Simulation summary

hexagonal americium(III) chloride (AmCl3) (No. 176), (0001)-oriented surface, 8.2 Å film; GGA-PBEsol (remark: doubtful); E_vac − EF: 6.07 eV
cubic Al2NiRh (No. 225), (110)-oriented surface, 4.1 Å film; GGA-PBEsol (remark: doubtful); E_vac − EF: 4.83 eV
stannite Cu2GeHgTe4 (No. 121), (100)-oriented surface, 15.3 Å film; DFT-LDA; E_vac − EF: 4.89 eV
SrMgPd (Pnma), (100) surface, 7.5 Å film; optB88-vdW; E_vac − EF: 3.81 eV
Pt3Ni4 (Immm), (010) surface, 8.9 Å film; BEEF-vdW; E_vac − EF: 5.33 eV
tetragonal Hf4TiZn5 (No. 123), (101)-oriented surface, 9.5 Å film; DFT-LDA; E_vac − EF: 3.63 eV
tetragonal Ge2Mg3 (No. 96), (100)-oriented surface, 8.0 Å film; GGA-PBEsol; E_vac − EF: 3.82 eV
Mn2Ge (P63/mmc), (10-10) surface, 3.6 Å film; HISS (remark: doubtful); E_vac − EF: 4.32 eV
HfNb2Sb (Cmcm), (001) surface, 3.6 Å film; r2SCAN meta-GGA; E_vac − EF: 3.61 eV
hexagonal CoCu2Ni (No. 187), (11-20)-oriented surface, 6.2 Å film; r2SCAN meta-GGA; E_vac − EF: 4.44 eV
YRh2GaSi (P4/nmm), (100) surface, 8.1 Å film; HSE06 hybrid DFT; E_vac − EF: 4.02 eV
ZrPt6Zn5 (Cmmm), (010) surface, 12.0 Å film; r2SCAN meta-GGA; E_vac − EF: 4.78 eV
Hf2VN3 (P-3m1), (10-10) surface, 5.4 Å film; GGA-PBEsol (remark: doubtful); E_vac − EF: 3.68 eV
tetragonal AuCaCuGe2 (No. 119), (100)-oriented surface, 8.5 Å film; r2SCAN+SOC; E_vac − EF: 4.18 eV
Ti3Zr2C2N3 (C2/m), (100) surface, 17.9 Å film; vdW-DF-cx; E_vac − EF: 3.51 eV
NaPdTl2F6 (I4/mmm), (100) surface, 5.9 Å film; r2SCAN+SOC; E_vac − EF: 5.40 eV